First-principles data

| compound | symmetry | system | functional | result | expt. |
|---|---|---|---|---|---|
| quartz-type BPO4 | P3121 | +1% biaxial strain in the (0001) plane | PBEsol | a-axis length 4.538 Å; length of lattice vector c 9.934 Å; density 2.974 g/cm³; average nearest-neighbor distance ⟨d$_{NN}$⟩ 1.478 Å; minimum first-shell coordination distance d$_{min}$ of B 1.466 Å; maximum distance from B to its first-shell neighbors 1.468 Å | BPO4 (low-quartz, P3121): a = 4.47, c = 9.93 Å (prepared under high pressure); unstrained BPO4 (quartz type, P3121): density = 3.069 g/cm³ (X-ray density) |
| Ba2PbSn3O9 | P4/mmm | - | r2SCAN | a-axis length 4.118 Å; length of lattice vector c 12.35 Å; density 7.787 g/cm³; average nearest-neighbor distance ⟨d$_{NN}$⟩ 2.224 Å; minimum first-shell coordination distance d$_{min}$ of Ba 2.912 Å; maximum distance from Ba to its first-shell neighbors 2.925 Å | - |